Computed values

Q: What does LAK on r²SCAN geometries give for a Ga atom (bonded to 4 O; 3.51 Å from the defect) at two interstitial H from a split H2 (charge 0; as one H on metal and a hydroxyl; the metals nearest to either H are Zn at 1.6 Å, Ga at 2.4 Å, Zn at 2.5 Å, Ga at 2.6 Å and Zn at 2.7 Å) in amorphous InGaZnO4 with a low mass density of 5.53 g cm⁻³ (remark: such values missed their lab check; a learned potential made the glass)?
A: The nuclear quadrupole coupling constant C_Q of ⁷¹Ga is 18.5 MHz.

Task: estimate the optB88-vdW//rev-vdW-DF2 result for the reaction Ru(C6H6)(chd)* → Ru(cyclo[CCHCHCHCHCH])(chd)* + H* on Al/Ru-terminated RuAl(110) (chd: 1,3-cyclohexadiene) (remark: this method puts whole depositions too far uphill; an adsorbate's ring lies on the surface, and has nearly left its metal).
Answer: ΔrE for separately adsorbed species -2.34 eV

Task: estimate the r²SCAN+rVV10 result for P42/nmc-phase Hf0.5Zr0.5O2 with 6.25% Gd and 3.12% Ge cation substitution, compensated by vacancies on 1.56% of the O sites (stress-free, one quasi-random Zr15Hf14Gd2GeO63 cell) (remark: this method missed its lab check).
Answer: direction-averaged clamped-strain static permittivity 35.2, minimum principal static dielectric constant (clamped, constant strain) 20.6, intermediate principal static dielectric constant at constant strain 40.6 and highest principal static k value at fixed strain 44.4

Task: estimate the r2SCAN meta-GGA result for an O atom (neighbours Ga at 1.94 Å (which has 5 O), Ga at 2.09 Å (6 O), In at 2.22 Å (5 O), In at 2.24 Å (6 O)) in amorphous oxide of In and Ga in the atomic ratio 1:1 (defect-free, quenched sample 5) (remark: not checked against measurements; a learned potential made the glass).
Answer: O 1s binding energy shift without final-state effects, relative to the O average in the defect-free film 0.37 eV